| formula | case | method | remark | energy required to break the bond at T = 0 K [eV] |
|---|---|---|---|---|
| gas-phase dissociation Ir(thd)(CO)2 → Ir(thd)(CO) + CO | thd: 2,2,6,6-tetramethyl-3,5-heptanedionato | r2SCAN-D4//ωB97X-D3(BJ) | not checked against measurements | 3.22 |